Calculated properties

Q: What does r2SCAN give for Al on Si's site next to Al on Si's site in α-quartz SiO2 (P3221)?
A: The binding energy E_b for Al_Si^0 + Al_Si^0 -> (Al_Si–Al_Si)^0 (> 0 is attractive) is 0.10 eV.

Task: estimate the r2SCAN result for tetragonal InV2Ti2 (I4/mmm, No. 139) (remark: The state that began with all its spins parallel has lost its moments, and lies 36 meV per spin above this order in r2SCAN, which is far more than parallel spins do in the model. So its spins don't follow the model, and none of these values can be relied on).
Answer: Weiss constant θ 516 K

Task: estimate the r2SCAN result for orthorhombic ZrScAgS4 (Imma, No. 74).
Answer: hole polaron effective mass 0.73 m0

Q: What does r²SCAN + SOC give for tetragonal Al2Cu4VSc (P4/mmm, No. 123)?
A: The MAE/V is 0.079 MJ/m³ and the magnetic anisotropy ΔE is 0.055 meV per magnetic atom.

Task: estimate the r2SCAN result for triclinic CuB2S4O16 (P-1, No. 2) (calculated at 300 K).
Answer: κ_lat (a axis) 1.2 W/(m·K), lattice thermal conductivity κ_l in the b direction 2.9 W/(m·K) and κ_ph ∥ c 2.1 W/(m·K)

Q: What does r²SCAN with HSE06 band edges give for Ti at the Y position in beta-yttrium fluoride (remark: further charges may be stable)?
A: The E(-1/-3) - E_VBM is 9.79 eV and the E_CBM - E(-1/-3) is 0.47 eV.

Task: estimate the HSE06 result for a complex of Ge at the Ga position and an O monovacancy in β-gallium oxide (remark: Ge_Ga–v_O(+3) is lower with its parts further apart).
Answer: binding energy E_b for Ge_Ga^+1 + V_O^+2 -> (Ge_Ga–V_O)^+3 (> 0 is attractive) -0.78 eV

Q: What does r²SCAN+rVV10 give for monoclinic PaIn2CaTe4 (P2/m, No. 10)?
A: The heat of formation is -0.9 eV per atom.

Task: estimate the r²SCAN+D3 result for amorphous As14Sb10Si9S67 (remark: a learned potential made the glass; the network and its density may be an artifact of the potential).
Answer: calculated bandgap energy with band tails omitted 2.236 eV

Q: What does r2SCAN give for 193Ir Mössbauer spectroscopy of orthorhombic IrNi5Co6 (Cmmm, No. 65)?
A: The Ir quadrupole splitting is -0.30 mm/s, the electric field gradient (EFG) V_zz at iridium nuclei is -1.93 ×10²¹ V/m² and the asymmetry parameter η of the Ir EFG tensor is 0.00.

Q: What does r2SCAN give for 197Au Mössbauer spectroscopy of monoclinic Au2PtCoLa6 (P21/c, No. 14)?
A: The Au quadrupole splitting is -1.48 mm/s, the electric field gradient (EFG) V_zz at gold nuclei is -12.3 ×10²¹ V/m² and the asymmetry parameter η of the Au EFG tensor is 0.94.

Q: What does r2SCAN give for orthorhombic Al6Cu5Ir (Immm, No. 71)?
A: The electric field gradient (EFG) V_zz at iridium nuclei is -4.61 ×10²¹ V/m², the asymmetry parameter η of the Ir EFG tensor is 0.68, the modulus of the iridium nuclear quadrupole coupling e²Qq/h is 91.0 MHz and the highest Ir NQR frequency is 48.8 MHz.